r2SCAN run on monoclinic ordered ScP0.25As0.25Sb0.5 in P2/m, #10 finished: lattice constant a = 6.850 Å, lattice constant b = 3.957 Å, lattice constant c = 7.008 Å, density = 4.894 g/cm³, mean distance to the nearest neighbour = 2.767 Å, β of the conventional cell = 109.0 °